Calculated properties

crystal & space group & functional & remark & result \\
\hline
Ba2ZrGeO6 & P4/mmm & MS0 & doubtful & directional harmonic mean hole mass ⟨1/m_h*⟩⁻¹ 1.331 m_0 \\
LiLuSiCO6 & No. 146 & DFT-PBEsol & doubtful & directional harmonic mean hole mass ⟨1/m_h*⟩⁻¹ 3.114 m_0 \\
Pb2Ge2SeSTe2 & No. 6 & N12 & doubtful & directional harmonic mean hole mass ⟨1/m_h*⟩⁻¹ 0.330 m_0 \\
As3PSe6 & Pm & DFT-r2SCAN & doubtful: the gap is so narrow that the bands may be inverted & directional harmonic mean hole mass ⟨1/m_h*⟩⁻¹ 0.420 m_0 \\
GaAlB2N4 & No. 38 & WC & - & directional harmonic mean hole mass ⟨1/m_h*⟩⁻¹ 0.627 m_0 \\
Cs2AlGaF8 & I4/mmm & optB88-vdW & - & directional harmonic mean hole mass ⟨1/m_h*⟩⁻¹ 2.443 m_0 \\
Pb3Cl3IBr2 & No. 146 & rVV10 & - & directional harmonic mean hole mass ⟨1/m_h*⟩⁻¹ 0.890 m_0; shear modulus (VRH average) 7.27 GPa; E_Hill 19.23 GPa; Γ-point frequency of the computational cell's topmost phonon branch 158.2 cm⁻¹; energy relative to the composition-weighted average of PbClI and PbClBr in their P3m1 forms 2.747 meV atom⁻¹; ν_H 0.322 \\
Sr2WCO6 & No. 2 & DFT-PBEsol & doubtful & directional harmonic mean hole mass ⟨1/m_h*⟩⁻¹ 0.314 m_0; shear modulus (VRH average) 45.55 GPa; E_Hill 122.9 GPa; ν_H 0.349; longitudinal sound speed in the polycrystalline material 5.489 km/s; polycrystalline transverse sound velocity 2.643 km/s \\
YInS2 & R3m & LDA (VWN) & - & directional harmonic mean hole mass ⟨1/m_h*⟩⁻¹ 0.326 m_0 \\
MgZnSi2As4 & Pc & DFT-PBEsol & - & directional harmonic mean hole mass ⟨1/m_h*⟩⁻¹ 0.227 m_0; shear modulus (VRH average) 33.19 GPa; E_Hill 85.62 GPa; ν_H 0.290; longitudinal sound speed in the polycrystalline material 5.207 km/s \\
Pb3SSe2 & No. 15 & BEEF-vdW & doubtful & directional harmonic mean hole mass ⟨1/m_h*⟩⁻¹ 0.165 m_0 \\
CsBaSbBr6 & No. 149 & DFT (LDA) & doubtful: it relaxed to a cell whose proportions differ from the given one's by over 8% & directional harmonic mean hole mass ⟨1/m_h*⟩⁻¹ 1.824 m_0; shear modulus (VRH average) 3.22 GPa; E_Hill 8.90 GPa; stiffness matrix element C11 24.32 GPa; stiffness matrix element C12 18.43 GPa \\
Cu3Sc2AlO6 & No. 12 & DFT (LDA) & doubtful & directional harmonic mean hole mass ⟨1/m_h*⟩⁻¹ 2.724 m_0 \\
YScAl2N4 & No. 12 & DFT-r2SCAN & - & directional harmonic mean hole mass ⟨1/m_h*⟩⁻¹ 0.481 m_0 \\
Na2GeBr4 & Cmmm & rev-vdW-DF2 & doubtful & directional harmonic mean hole mass ⟨1/m_h*⟩⁻¹ 1.534 m_0 \\
Ca2LaTaO6 & No. 12 & DFT-PBEsol & - & directional harmonic mean hole mass ⟨1/m_h*⟩⁻¹ 2.182 m_0; shear modulus (VRH average) 52.30 GPa; E_Hill 139.4 GPa; ν_H 0.332; longitudinal sound speed in the polycrystalline material 5.966 km/s \\
BaCaSiS4 & No. 11 & mTASK & - & directional harmonic mean hole mass ⟨1/m_h*⟩⁻¹ 1.209 m_0 \\
GeBi2STe3 & No. 160 & rVV10 & doubtful: the gap is so narrow that the bands may be inverted & directional harmonic mean hole mass ⟨1/m_h*⟩⁻¹ 0.189 m_0 \\
Sr2ZnSbBi & No. 36 & optB88-vdW & doubtful: the gap is so narrow that the bands may be inverted & directional harmonic mean hole mass ⟨1/m_h*⟩⁻¹ 0.113 m_0 \\
ScInSb2S6 & R3m & r²SCAN+rVV10 & - & directional harmonic mean hole mass ⟨1/m_h*⟩⁻¹ 0.675 m_0 \\
SrSnHgO2Br2 & No. 8 & mTASK & doubtful & directional harmonic mean hole mass ⟨1/m_h*⟩⁻¹ 1.666 m_0 \\
MgAg2GeS4 & P-42m & DFT-r2SCAN & doubtful: two programs disagree under PBEsol & directional harmonic mean hole mass ⟨1/m_h*⟩⁻¹ 1.455 m_0 \\
AlVO4 & F-43m & DFT-r2SCAN & doubtful & directional harmonic mean hole mass ⟨1/m_h*⟩⁻¹ 1.804 m_0 \\
AuZn2AlTe4 & No. 121 & DFT-PBEsol & - & directional harmonic mean hole mass ⟨1/m_h*⟩⁻¹ 0.169 m_0; shear modulus (VRH average) 22.10 GPa; E_Hill 58.23 GPa; stiffness matrix element C11 72.11 GPa; stiffness matrix element C12 43.32 GPa \\
Al4AsSb3 & No. 156 & DFT-PBEsol & doubtful: the gap is so narrow that the bands may be inverted & directional harmonic mean hole mass ⟨1/m_h*⟩⁻¹ 0.206 m_0 \\
Zn3MoN4 & I-42m & DFT-r2SCAN & doubtful & directional harmonic mean hole mass ⟨1/m_h*⟩⁻¹ 0.818 m_0 \\
Cd2Sn3O8 & No. 12 & vdW-DF2 & doubtful & directional harmonic mean hole mass ⟨1/m_h*⟩⁻¹ 2.016 m_0 \\
Ba2HFI2 & No. 115 & DFT-PBEsol & doubtful & directional harmonic mean hole mass ⟨1/m_h*⟩⁻¹ 1.994 m_0 \\
MgZn5S2Te4 & No. 156 & DFT-PBEsol & - & directional harmonic mean hole mass ⟨1/m_h*⟩⁻¹ 0.268 m_0; shear modulus (VRH average) 21.24 GPa; E_Hill 56.13 GPa; stiffness matrix element C11 85.17 GPa; stiffness matrix element C12 35.74 GPa \\
Na3F2Cl & No. 164 & DFT-r2SCAN & doubtful & directional harmonic mean hole mass ⟨1/m_h*⟩⁻¹ 1.182 m_0 \\
GaB4As4Sb & No. 82 & MS-B86bl & - & directional harmonic mean hole mass ⟨1/m_h*⟩⁻¹ 0.281 m_0 \\
Bi2In2SO5 & No. 1 & DFT-PBEsol & - & directional harmonic mean hole mass ⟨1/m_h*⟩⁻¹ 1.126 m_0; shear modulus (VRH average) 29.97 GPa; E_Hill 80.51 GPa; Γ-point frequency of the computational cell's topmost phonon branch 542.5 cm⁻¹; energy relative to the composition-weighted average of BiInO3 and BiInS3 in their R-3 forms 48.23 meV atom⁻¹; ν_H 0.343 \\